Simulation summary

Calculations on fcc nickel with DFT-PBE yield an average DOS within approximately ±0.2 eV of the Fermi level of 1.653 states/eV per atom, a mean carrier speed at the Fermi energy of 2.859 10⁵ m/s, a spin polarization near EF of -78.66 % and a maximum local spin moment of 0.638 μ_B. Experiment gives it an ordered moment of 0.6 μB (fcc, for Ni, 0 K, neutron diffraction). Calculations on RuRhNiAl in F-43m with DFT-PBEsol (remark: doubtful) yield an average DOS within approximately ±0.2 eV of the Fermi level of 1.347 states/eV per atom. Calculations on Sr2PdZnSi6 in Cm with rVV10 yield an average DOS within approximately ±0.2 eV of the Fermi level of 0.240 states/eV per atom. Calculations on Fe2CoNi in P4/mmm (+0.5% biaxial strain in the (001) plane) with PW91 yield an average DOS within approximately ±0.2 eV of the Fermi level of 1.024 states/eV per atom, a mean carrier speed at the Fermi energy of 2.993 10⁵ m/s, a spin polarization near EF of -69.78 % and a maximum local spin moment of 2.663 μ_B. With rSCAN, we obtain for HfMoSe3Te in P3m1 (+3.38% shear strain between [11-20] and [0001]) an average DOS within approximately ±0.2 eV of the Fermi level of 0.284 states/eV per atom. Calculations on Zr2HfCN2 in P3m1 with TPSS yield an average DOS within approximately ±0.2 eV of the Fermi level of 0.279 states/eV per atom. With DFT-PBEsol, we obtain for a sheet of AlSb (+1.5% uniaxial strain in its plane, at right angles to a shortest lattice vector, other dimensions held) an average DOS within approximately ±0.2 eV of the Fermi level of 0.466 states/eV per atom, an energy difference ΔE with respect to the unstrained lattice of 0.160 meV/atom and a uniaxial membrane stress (negative in compression) of 0.473 N/m. Calculations on PbWS3Se in P3m1 (on the lattice of SnWS3Se) with DFT-PBEsol yield an average DOS within approximately ±0.2 eV of the Fermi level of 0.641 states/eV per atom. Calculations on a sheet of WHfTe4 with DFT-PBEsol yield an average DOS within approximately ±0.2 eV of the Fermi level of 0.597 states/eV per atom. Calculations on TiNbRu4Al2 in P4/mmm with DFT-r2SCAN yield an average DOS within approximately ±0.2 eV of the Fermi level of 0.610 states/eV per atom. Calculations on Mo2CoNiSi2 in R-3m (+2% biaxial strain in the (0001) plane) with optB88-vdW yield an average DOS within approximately ±0.2 eV of the Fermi level of 0.577 states/eV per atom. Calculations on B82 Ni2In (at 6 GPa) with revTPSS (remark: doubtful) yield an average DOS within approximately ±0.2 eV of the Fermi level of 0.597 states/eV per atom. Calculations on InBSb2 in P-4m2 (+2% biaxial strain in the (001) plane, other dimensions held) with DFT-r2SCAN yield an average DOS within approximately ±0.2 eV of the Fermi level of 0.073 states/eV per atom, an energy difference ΔE with respect to the unstrained lattice of 8.134 meV/atom and a half-trace of the in-plane stress tensor (compression negative) of 2.492 GPa. Calculations on HfZr2CrN4 in P4mm with BLYP (remark: not the ground state) yield an average DOS within approximately ±0.2 eV of the Fermi level of 0.359 states/eV per atom, a spin polarization near EF of 11.78 % and a maximum local spin moment of 2.432 μ_B. With DFT-PBE, we obtain for CrB-type strontium monosilicide an average DOS within approximately ±0.2 eV of the Fermi level of 0.377 states/eV per atom, an intraband plasma frequency ωp (isotropic average) of 2.505 eV and a ρ0λ averaged over transport directions of 35.89 10⁻¹⁶ Ω m². Calculations on PbPd2O3 in Cmmm with r2SCAN+rVV10 yield an average DOS within approximately ±0.2 eV of the Fermi level of 0.537 states/eV per atom.